First-principles data

compound & symmetry & system & functional & average nearest-neighbor distance [angstrom] & z$_{max}$ − z$_{min}$ of the slab's atomic positions [angstrom] & shortest interatomic distance [angstrom] \\
\hline
magnesium metavanadate(110) surface & C2/m & 9.8 Å thick & PBEsol & 1.718 & 8.418 & 1.630 \\
rutile vanadium dioxide(100) surface & - & 4.5 Å thick & PBEsol & 1.790 & 4.146 & 1.788 \\